Formula, Space group, Case, Theory, Result
PtTi6Te, "Pm-3, cubic", -, isotropic Eliashberg theory in PBEsol, superconducting transition temperature from isotropic Eliashberg theory 0.1 K
AlLaPbS4, "P2_1, monoclinic", -, hybrid DFT (HSE06), calculated Eg 3.20 eV
Bi4PdBa2, "Amm2, orthorhombic", -, r2SCAN with spin-orbit coupling, r2SCAN average energy separation of spin-split bands at the Fermi level 151 meV
S3O8, "P1, triclinic", gap: G0W0, the Bethe-Salpeter equation (on r2SCAN's bands), "Bethe-Salpeter binding energy Eb of the first singlet exciton 3.298 eV; energy offset ΔE of the lowest optically bright exciton from the lowest singlet state 0.000 meV; energy difference ΔE between the first non-dark singlet state and the lowest singlet state 0.000 meV; total oscillator strength of the first bright excitonic transition 0.46 per nm³; oscillator strength f of the lowest-energy bright exciton, maximized over light polarization 1.4 per nm³; E(S1) − E(T1) 1061.8 meV"